Simulation summary

Compound  Space group  System  Functional  Remark  Result
amorphous SiCN:H dielectric whose H atomic fraction is 21% (represented by Si$_{46}$N$_{32}$C$_{26}$H$_{28}$)  -  reaction Si-N + HF → Si-F + H-N of one molecule with one Si-N bond, one typical site, r(Si–N) = 1.73 Å, CN of attacked Si = 2 N + 2 C, CN of leaving N = 3 Si, θ(Si–N–Si) = 121°, 122° from the reacting bond  PBE0-D3(BJ) on r2SCAN+rVV10 geometries  barely checked against measurements; the glass is a bond-switching model; this glass's gap and easiest reactions may be those of defects; probably about 0.2 eV too low, to judge by coupled cluster on molecules; the highest of 2 saddles; the attacked bond doesn't fully break  reaction barrier measured from the free molecule and the empty glass 1.19 eV; E$_{a}$ (from the molecule's lowest state next to the bond) 1.49 eV
SiC  #186  one Se atom in place of Si at a (4,4) stacking fault (quadruple Shockley type) on the (0001) plane, 4H stacking, Zhdanov indices ordered towards the Si face, total charge 0 e  r2SCAN (VASP)  -  relaxation volume far from the fault 8.8 Å3
surface-bound CH$_{3}$C(CH)OH on silicon-terminated NiSi$_{2}$(111)  -  -  RPBE//rev-vdW-DF2  the same calculation in rev-vdW-DF2 missed its lab check  reaction energy to form it from the gases CH$_{4}$, H$_{2}$O and H$_{2}$ 3.61 eV
CoSi$_{2}$  #225  random distribution of interstitial carbon, 2.9 per 100 host sites, initial site from a DFT search  r2SCAN on PBEsol geometries  the interstitials may not be on their most stable site  DOS at E$_{F}$ 0.28 states/(eV atom)
wurtzite AlN with Gd on 16.7% of the cation sites  -  (0001) film at +3% biaxial strain, one quasi-random Al40Gd8N48 cell  r2SCAN+rVV10  -  effective coordination of Al atoms 3.9; mean bond distance of Al to its bonded neighbours 1.934 Å; effective coordination of Gd atoms 4.2; mean bond distance of Gd to its bonded neighbours 2.274 Å; effective coordination of N atoms 3.6; mean bond distance of N to its bonded neighbours 1.951 Å
an isolated pair of neutral Cr and Sn atoms  -  lowest electronic state found  scalar-relativistic r2SCAN  -  E(HOMO) at a distance of 0.3 Å -5.25 eV; E(HOMO) at a distance of 0.35 Å -5.72 eV; E(HOMO) at a distance of 0.4 Å -5.72 eV; E(HOMO) at a distance of 0.45 Å -5.80 eV; E(HOMO) at a distance of 0.5 Å -5.73 eV; E(HOMO) at a distance of 0.6 Å -4.54 eV
MgCl$_{2}$(10$\bar{1}$4)  -  top Mg atom (originally bonded to 5 Cl) carrying 2 py (py = pyridine), 1.56 nm^2 surface supercell  r2SCAN+rVV10  a state may be metastable  Mg Bader charge 1.75 e; total Bader charge of the ligands 0.02 e; Mg atom outward displacement 1.05 Å; minimum bond length of the Mg atom to the surface 2.43 Å; number of surface atoms still bonded to the Mg atom 3
homogeneous gas reaction HfCl$_{4}$ + SiF$_{2}$ → Hf(SiClF$_{2}$)Cl$_{3}$ (bond insertion)  -  -  r2SCAN-D4//ωB97X-D3(BJ)  the same calculation in ωB97M-V missed its lab check on transition metals' reaction enthalpies; the bond is only partly broken in the product  ΔH$_{r}$(T = 298 K) -39.6 kJ mol⁻¹
α-MoSi2  I4/mmm  Mn on Mo's site  RPBE  not checked against measurements  lowest eigenvalue of the elastic dipole tensor (positive for lattice expansion) -8.6 eV; intermediate eigenvalue of the elastic dipole tensor (positive for lattice expansion) -5.0 eV; elastic dipole tensor, max. principal value (> 0 for expansion) -5.0 eV
pair of neutral Br and La atoms in vacuum  -  zero of energy at infinitely separated atoms, lowest electronic state obtained  scalar-relativistic r2SCAN  not checked against measurements  pair interaction energy at an interatomic distance of 0.3 Å 11394.8 eV; pair interaction energy at an interatomic distance of 0.35 Å 7737.8 eV; pair interaction energy at an interatomic distance of 0.4 Å 5292.4 eV; pair interaction energy at an interatomic distance of 0.45 Å 3747.0 eV; pair interaction energy at an interatomic distance of 0.5 Å 2750.1 eV; pair interaction energy at an interatomic distance of 0.6 Å 1589.0 eV
a free-standing (101) film of 8 cation layers cut from polar orthorhombic (Pca21) HfO2  -  polar axis c, at +3% biaxial strain, with 1 × (OH⁻ added on the positive face and H⁺ added on the negative face) per 39 Å² cell  r2SCAN on r2SCAN+rVV10 geometries  not checked against measurements  surface formation energy (mean of both faces, relative to the equally strained crystal and free H2O at 0 K) 1.31 J/m^2; energy relative to the bulk monoclinic (P21/c) phase without strain and free H2O at 0 K 514.6 meV per cation; total energy of the uncleaved crystal at matching strain relative to that of undeformed monoclinic bulk (space group P21/c) 118.9 meV per cation; E(products) − E(reactants) per pair of charges put on the faces when the bare slab takes up H$_{2}$O -2.774 eV
polar orthorhombic (Pca21) ZrO$_{2}$ with Ba on 3.12% of the cation sites and compensating vacancies on 1.56% of the O sites  -  (111) thin film, in-plane biaxial strain +3%, one Zr$_{31}$BaO$_{63}$ quasirandom supercell, homogeneous ferroelectric switching along the Pbcm path in which O²⁻ penetrates the cation planes  r2SCAN+rVV10  this method missed its lab check; real films switch at far lower fields  forward intrinsic coercive field (maximum-slope estimate from the switching path) 15.2 MV/cm; homogeneous-switching coercive field from the path's steepest slope, backward 13.7 MV/cm
amorphous In-Ga mixed oxide with a molar In-to-Ga ratio of 3:1  -  O atom (bonded to 2 In and 1 Ga at 1.78 to 2.08 Å), quenched, defect-free, sample ID 4  HSE06 on r2SCAN geometries  such values missed their lab check; a learned potential made the glass  ¹⁷O quadrupole coupling constant (C_Q) 6.00 MHz
trisilylamine adsorbed on Si0.5Ge0.5(100)-(2×1), with one Cl on each dimer atom  -  non-dissociative adsorption, θ = 0.82 nm⁻²  RPBE-D3//r2SCAN+rVV10  not checked against measurements; one random arrangement of the alloy; at best metastable, as a reacted form is lower in r2SCAN+rVV10  adsorption energy, negative when adsorption is favourable -0.29 eV
H/Rh(111)  -  8 H adatoms per cell (14.2 nm⁻²), the most weakly bound one in its preferred site while the rest remain adsorbed  rev-vdW-DF2  -  lowest of the three H normal-mode frequencies in a rigid host 809 1/cm; H vibrational frequency (second highest of three modes, frozen lattice) 810 1/cm; frozen-host frequency of the hardest of the three vibrational modes of the hydrogen atom 1142 1/cm
β-Ga2O3  C2/m  Cl on O's site, threefold (two octahedral Ga neighbors) O site, charge +1, no free-carrier scattering, 1e20 defects/cm³, averaged over directions  r2SCAN + T-matrix and Boltzmann transport  this method missed its lab check on dopants that give free carriers; the defect's scattering is probably a little low  lattice thermal conductivity κ$_{L}$ at 200 K 26.6 W/(m·K); lattice thermal conductivity κ$_{L}$ at 400 K 12.3 W/(m·K); lattice thermal conductivity κ$_{L}$ at 600 K 8.16 W/(m·K)
amorphous In-Ga-Zn oxide (In:Ga:Zn = 1:1:4)  -  Ga atom (bonded to 4 O; 3.74 Å from the defect) at an O vacancy (charge 0; the missing O was bonded to 2 In and 2 Zn; nearest metals In at 1.8 Å, In at 2.2 Å, Zn at 2.4 Å, Zn at 3.0 Å and Zn at 3.4 Å)  DFT-r2SCAN  such values missed their lab check; a learned potential made the glass; it may ionize in a larger cell  ⁷¹Ga C_Q 13.2 MHz; asymmetry η$_{Q}$ of the quadrupole coupling tensor 0.70
Si(110) covered with hydrogen except at the reacting site  -  band of the antisymmetric Si-H stretch of SiH2 bonded to C and Si (one mode per cell) at the reacting site before the step SiH2CH3* → SiH* + CH4(g) (at two bonded surface atoms (Si-SiH2CH3 and Si-H)), supercell cross-section 1.3 nm²  r2SCAN+rVV10  not checked against measurements; this method's intensities are noisy on Si and Ge, and weak ones by twofold or more  infrared band strength per cell for out-of-plane polarisation 0.0 km/mol
Ge dangling bond with mixed back-bonding (two Si, one Ge) near SiO$_{2}$-covered relaxed Si$_{0.5}$Ge$_{0.5}$(001)  -  at a depth of 1.4 Å in the Si$_{0.5}$Ge$_{0.5}$ from interface 1  DFT-HSE06  one site in one model; this method failed its lab check on Si and SiC  E$_{T}$,vert(+1→0) − E$_{V}$(Si$_{0.5}$Ge$_{0.5}$) 0.31 eV; ionic relaxation energy in charge state 0 after a vertical transition from charge state +1 0.28 eV; E$_{T}$,vert(0→+1) − E$_{V}$(Si$_{0.5}$Ge$_{0.5}$) -0.31 eV; ionic relaxation energy in charge state +1 after a vertical transition from charge state 0 0.34 eV; configuration coordinate displacement ΔQ for the +1/0 transition 4.1 amu^½ Å
charge-compensated Gd-doped tetragonal ZrO$_{2}$ (P42/nmc) with Gd on 6.25% of cation sites and vacancies on 1.56% of O sites  -  epitaxially strained to the (111) plane of the polar phase at -2% biaxial strain, in its own lowest-energy orientation, single Zr$_{30}$Gd$_{2}$O$_{63}$ SQS  DFT-r2SCAN  the same calculation in r2SCAN+rVV10 missed its lab check; the polar phase is strongly distorted  total energy difference with respect to the Pca2_1 ferroelectric film -8.7 meV per formula unit
clean (110) surface of tungsten  -  (1-ethyl-1,4-cyclohexadiene)(ethylbenzene)ruthenium adsorbed, simulation cell cross-section 1.13 nm²  transition-state theory on rev-vdW-DF2//r2SCAN+rVV10  this method missed its lab check on desorption; crowded by its periodic images; the adsorbed molecule has a nearly broken bond  Arrhenius parameter E$_{a}$ of molecular desorption at 250 °C 5.02 eV; log10 of the first-order rate constant for molecular desorption in s⁻¹ at 150 °C -38.8; log10 of the first-order rate constant for molecular desorption in s⁻¹ at 250 °C -27.3; log10 of the first-order rate constant for molecular desorption in s⁻¹ at 350 °C -19.6; log10 of the first-order rate constant for molecular desorption in s⁻¹ at 450 °C -14.0
Ti5Si3  P63/mcm  Co migration by the vacancy mechanism, on Ti's site, paired with a vacancy of Ti, rich limits set by the pure elements or spontaneous vacancies, ignoring other compounds  RPBE on r2SCAN geometries  the same calculation in r2SCAN missed its lab check; diffusion in real samples may be far faster  diffusion activation energy at the equilibrium vacancy concentration under Ti-rich conditions 5.06 eV; diffusion activation energy at the equilibrium vacancy concentration under Si-rich conditions 3.86 eV
gas-phase ion-pair production with cation rearrangement (e⁻ + Si(CF$_{3}$)$_{2}$ → Si(CF$_{3}$)⁺ + CF$_{3}$⁻ + e⁻)  -  -  ωB97M-V//ωB97X-D3(BJ)  not checked against measurements  thermodynamic threshold energy at 0 K 7.62 eV
[Al(H$_{2}$O)$_{6}$]^3+ + C$_{6}$H$_{12}$NO$_{4}$^- <=> [Al(C$_{6}$H$_{13}$NO$_{4}$)(OH)(H$_{2}$O)$_{4}$]^2+ + H$_{2}$O (aqueous)  -  ligand, in any protonation state: bicinate  LC-ωPBE-D3(BJ)/SMD//B3LYP-D4 with no outer waters  the same calculation in ωB97M-V/SMD missed its lab check; the method's mean absolute error on like measurements is 8.8 log units  binding constant expressed as log10 K at 25 °C 20.2
pair of neutral Ba and Tl atoms in vacuum  -  lowest electronic state found, unrestricted calculation  scalar-relativistic r2SCAN  -  net number of unpaired electrons at 0.4 Å 1; net number of unpaired electrons at 0.45 Å 1; net number of unpaired electrons at 0.5 Å 1; net number of unpaired electrons at 0.6 Å 1; net number of unpaired electrons at 0.7 Å 5; net number of unpaired electrons at 0.8 Å 3
AlN  #186  wurtzite-type, stretched along [0001] with transverse and shear stresses relaxed to zero  DFT-r2SCAN  -  volumetric strain at a tensile strain of 15% 12.1 %; volumetric strain at a tensile strain of 15.8% 12.8 %; volumetric strain at a tensile strain of 17.5% 14.7 %; volumetric strain at a tensile strain of 20% 17.7 %
wurtzite Al0.75Sc0.25N with La on 2.08% of the cation sites  -  stress-free, one quasi-random Al35Sc12LaN48 cell, single domain  DFT (LDA)  not checked against measurements  33 component of the piezoelectric stress tensor e 2.46 C/m²; 31 component of the piezoelectric stress tensor e -0.76 C/m²; 15 component of the piezoelectric stress tensor e -0.37 C/m²; effective thin-film piezoelectric coefficient e$_{31}$,f -2.17 C/m²
magnesium-doped wurtzite BeO (50% of cation sites)  -  0 GPa, Be$_{24}$Mg$_{24}$O$_{48}$ quasirandom supercell, single configuration, one polar domain  DFT-PBEsol  not checked against measurements  33 component of the piezoelectric strain tensor d 25.0 pm/V; 31 component of the piezoelectric strain tensor d -10.2 pm/V; 15 component of the piezoelectric strain tensor d -2.8 pm/V; thin-film piezoelectric coefficient d33,f along c, substrate-clamped 12.37 pm/V
tetragonal (P42/nmc) HfO2 with Sn on 6.25% of the cation sites and uncompensated vacancies on 3.12% of the O sites  -  stress-free, one quasi-random Hf30Sn2O62 cell  r2SCAN+rVV10  the tetragonal cell is distorted, and is tetragonal only on average; the cell is held, and may deform if free  mean Born dynamical charge of Sn 3.24 e; mean Born dynamical charge of Hf 5.26 e; mean Born dynamical charge of O -2.65 e
aqueous cleavage of the Ge-H bond of GeH(GeH3)2-H (a cluster model of germanium) by HF with acetic acid  -  direct mechanism with no adduct intermediate, 3 additional explicit waters, preformed etchant complex at 1 mol/L  LC-ωPBE-D3(BJ)/SMD//B3LYP-D4  this method missed its lab check  ΔG of the reactant complex vs. separated reactants (25 °C) 16.4 kJ mol⁻¹; Gibbs free energy of activation for Ge–F bond formation, Ge–H bond cleavage and 5 H transfers at 25 °C relative to the separated reactants 136.1 kJ mol⁻¹; Gibbs free energy of the product complex relative to the separated reactants at 25 °C 18.7 kJ mol⁻¹
MFM capacitor at 0 V (ferroelectric: tetragonal P4mm PbTiO$_{3}$ (001), both electrodes: Pt (001))  -  13 cation planes thick, ending in PbO, fcc Pt strained to fit the film, abrupt single-domain model  r2SCAN+rVV10  not checked against measurements  out-of-plane polarisation P$_{⊥}$ (film-centre structure, zero field) 87.9 μC cm⁻²; electric displacement D at the film center 87.1 μC cm⁻²; out-of-plane lattice strain in the center of the film relative to bulk under the same in-plane strain -0.3 %; average out-of-plane polar displacement of cations relative to anions in the bulk 0.41 Å
dehydrated a-SiO$_{2}$ surface carrying free OH groups (1.4 per nm²) alongside strained, exposed Si atoms  -  surface O atom (bonded to Si, and to C of the adsorbate; 0.2 Å below the adsorbate-free surface's top heavy atom) beside reacted acetone (inserted into a surface Si-O bond), surface concentration Γ = 0.69 nm⁻²  r2SCAN on r2SCAN+rVV10 geometries  one small patch, and a learned potential made the glass; the surface is metastable, as it has a lower form; other products may be lower  ground-state Bader charge of O -1.39 e; Bader charge of O with the core hole (hole charge included) -0.78 e